r2SCAN+rVV10 run on a-Si:H with 10 at.% H (H₁₂Si₁₀₈ model), reaction Si-H + HBr → Si-Br + H2 of one molecule with one Si-H bond, at one 1.49 Å bond picked for a low transition state, with the attacked Si bonded to H at 1.49, Si at 2.32, Si at 2.32 and Si at 2.35 Å, and the leaving H to 1 Si, with the molecule beside it, before it reacts (remark: a learned potential made the glass) finished: separation between the Si under attack and the departing H = 1.49 Å, d(Si–Br) between the attacked atom and the Br from the molecule = 3.94 Å, r(Br_mol···H_transferred) = 1.49 Å, internuclear distance r between the leaving and transferred H atoms = 2.30 Å